DFT results

Mg<sub>2</sub>Zn<sub>3</sub>S<sub>3</sub>Se<sub>2</sub> (R3m) was studied in DFT (PBE), where its CBM effective mass equals 0.17 m₀.
InAl<sub>4</sub>P<sub>5</sub> (R3m) (-3% strain applied along the [0001] axis) was studied in DFT (PBE) (remark: doubtful: the differences between the cells may be largely numerical noise or rounding), where its CBM effective mass equals 0.35 m₀.
Within PBE+D3(BJ), GaAlAs<sub>2</sub> (P3m1) (at 1.5 gigapascals) is found to have a CBM effective mass of 0.09 m₀.
Within LAK, MgFBr (P6<sub>3</sub>/mmc) (+2.4% strain applied along the [1-100] axis) is found to have a CBM effective mass of 0.39 m₀.
lithium bismuthate (LiBiO<sub>3</sub>) (R-3) was studied in DFT (PBE), where its CBM effective mass equals 0.37 m₀.
InB<sub>3</sub>N<sub>3</sub>As (Pmm2) was studied in r²SCAN+D3(BJ) (remark: doubtful), where its CBM effective mass equals 0.60 m₀.
w-boron nitride (P6<sub>3</sub>mc) (+1.2% strain applied along the [1-100] axis) was studied in DFT (PBEsol), where its CBM effective mass equals 0.41 m₀.
A sheet of MoSSe (+1.5% uniaxial strain in its plane, at right angles to a shortest lattice vector) was studied in DFT (PBE), where its CBM effective mass equals 0.49 m₀.
Within DFT (PBEsol), Y<sub>4</sub>GaAlAs<sub>6</sub> (P3m1) is found to have a CBM effective mass of 0.10 m₀.
Hf3ZrO8 (P-4m2) (+1.5% uniaxial strain along [100], other dimensions held) was studied in DFT (PBE) (remark: doubtful: the differences between the cells may be largely numerical noise or rounding), where its CBM effective mass equals 1.03 m₀.
Within DFT (r2SCAN), HfZrTi2O8 (C222) (-1% biaxial strain in the (100) plane) (remark: doubtful) is found to have a CBM effective mass of 0.81 m₀.
Within DFT (PBEsol), PbGe4Se2Te3 (Cm) (remark: doubtful: the gap is so narrow that the bands may be inverted) is found to have a CBM effective mass of 0.14 m₀.
Within TPSS, TiO2 (P6222) is found to have a CBM effective mass of 1.19 m₀. Experimentally, TiO2 (anatase, I41/amd) has an electron mass of 1 m_e (approximate).
Within DFT (PBEsol), HfSi3O8 (C2) (on the lattice of GeSi3O8) is found to have a CBM effective mass of 0.55 m₀.
MgCd<sub>2</sub>ZnTe<sub>4</sub> (Pm) (at 4.5 gigapascals) was studied in DFT (PBEsol), where its CBM effective mass equals 0.11 m₀.
GeHf5N8 (Pm) was studied in SCAN (remark: doubtful), where its CBM effective mass equals 0.44 m₀.
Within RPBE, rock-salt zinc oxide is found to have a CBM effective mass of 0.20 m₀. Measurements on ZnO (hexagonal (C6v), P63mc) find an electron mass of 0.28 m_e (single crystal).
CsReSe<sub>4</sub> (I4<sub>1</sub>/amd) was studied in DFT (PBEsol), where its CBM effective mass equals 0.73 m₀.
Mg<sub>2</sub>CdZnO<sub>4</sub> (C2) was studied in DFT (PBEsol), where its CBM effective mass equals 0.24 m₀.
Within mBJ, tantala (Ta<sub>2</sub>O<sub>5</sub>) (Cmmm) (ε<sub>biax</sub> = -1% in the (001) plane) (remark: doubtful) is found to have a CBM effective mass of 0.53 m₀.
Within DFT (PBEsol), zirconium titanate (ZrTiO<sub>4</sub>) (C2/m) (+2.4% strain applied along the [010] axis) (remark: doubtful) is found to have a CBM effective mass of 2.44 m₀.
Within DFT (PBE), Li<sub>2</sub>In<sub>2</sub>SiGe<sub>3</sub>O<sub>12</sub> (P1) is found to have a CBM effective mass of 0.37 m₀.
rhombohedral Al₂GaInO₆ (R3, no. 146) ((0001) in-plane biaxial strain of -1.2%) was studied in WC, where its CBM effective mass equals 0.29 m₀.
Within DFT (PBEsol), Mg4GeSiO8 (P3m1) is found to have a CBM effective mass of 0.41 m₀.
MgPbS<sub>2</sub> (Pmmn) was studied in DFT (PBEsol), where its CBM effective mass equals 0.27 m₀.
orthorhombic CaCl2 (Pnnm) was studied in DFT (LDA), where its CBM effective mass equals 0.80 m₀.
Within DFT (r2SCAN), Zn<sub>4</sub>Se<sub>3</sub>Te (P3m1) is found to have a CBM effective mass of 0.13 m₀.
Sr2HfTiO6 (Amm2) (-2.4% biaxial strain in the (001) plane) was studied in DFT (PBEsol) (remark: doubtful), where its CBM effective mass equals 2.15 m₀.
Within DFT (PBEsol), tetragonal strontium tungstate (+2.4% strain applied along the [001] axis) is found to have a CBM effective mass of 2.87 m₀.
A freestanding sheet of MoW<sub>3</sub>O<sub>8</sub> was studied in LAK, where its CBM effective mass equals 0.42 m₀.
Within DFT (PBEsol), Zr<sub>2</sub>GeSiO<sub>8</sub> (P-4m2) (ε<sub>biax</sub> = +3% in the (100) plane) is found to have a CBM effective mass of 0.83 m₀.
tetragonal barium tetrafluorostannate (ε<sub>biax</sub> = -2.4% in the (001) plane) was studied in PBE+D3(BJ), where its CBM effective mass equals 0.65 m₀.